First-principles data

Calculations on methanethiol adsorbed on bare Ru(0001) (1.01 nm² cell) with rev-vdW-DF2//r²SCAN+rVV10 (remark: this method missed its lab check on desorption) yield a molecular adsorption energy, E(surface + molecule) − E(surface) − E(molecule) of -1.57 eV.
With rev-vdW-DF2//r²SCAN+rVV10, we obtain for C6H6 adsorbed on bare copper(111) (slab cell with a surface area of 0.88 nm²) (remark: this method missed its lab check on desorption) a molecular adsorption energy, E(surface + molecule) − E(surface) − E(molecule) of -0.54 eV.
With r²SCAN+rVV10, we obtain for CF3C2H4SH adsorbed on bare tungsten(110) (slab cell with a surface area of 1.13 nm²) a molecular adsorption energy, E(surface + molecule) − E(surface) − E(molecule) of -2.01 eV.
With r²SCAN+rVV10, we obtain for (benzene)(1,3-cyclohexadiene)ruthenium adsorbed on a full inhibitor layer of acetic acid (bound by AcOH → C2H3O2* + ½ H2; 5.6 per nm²) on TiN(100) (clean surface) (slab cell with a surface area of 1.78 nm²) (remark: not checked against measurements) a molecular adsorption energy, E(surface + molecule) − E(surface) − E(molecule) of -0.60 eV.